First-principles data

We ran HSE06 on Sr₃SbBr₃ (Pm-3m) and found that its calculated Eg^dir is 2.24 eV, its calculated energy gap including spin-orbit interaction is 2.07 eV and its calculated spin-orbit-corrected direct band-gap energy is 2.07 eV.
When Ge2AsTe4 (C2/m) is calculated with r²SCAN+rVV10, the E_f is 0.0 eV atom⁻¹.
When Sr3CaPo4 (Cmmm) is calculated with r²SCAN+rVV10, the Po 6p PDOS per atom integrated over occupied states is 5.4 and the occupied Po 6p band centre relative to the VBM is -1.47 eV.
We ran r²SCAN+rVV10 on PbBaGeS₄ (P2₁/m) and found that its distance between the nearest germanium and sulfur atoms is 2.20 angstrom, its distance between the nearest lead and sulfur atoms is 2.89 angstrom and its distance between the nearest barium and sulfur atoms is 3.14 angstrom.
When ZnIrZr (Cmcm) is calculated with r2SCAN, the elastic stiffness constant C11 is 278 GPa, the elastic stiffness constant C12 is 136 GPa, the elastic stiffness constant C13 is 137 GPa, the elastic stiffness constant C22 is 222 GPa, the elastic stiffness constant C23 is 120 GPa and the elastic stiffness constant C33 is 273 GPa.
When PtRhFe₄ (F-43m) is calculated with r2SCAN, the L* is 80, the redness (a*) is 3, the CIELAB b* is -3 and the metric chroma C*ab is 4.
We ran r2SCAN on PtIrCo₁₄ (P4/mmm) and found that its density of electronic states at εF is 0.75 per eV per atom.
When Sr₃BaNa₈ (P3m1) is calculated with r2SCAN, the L* is 93, the redness (a*) is -1, the CIELAB b* is 5 and the metric chroma C*ab is 5.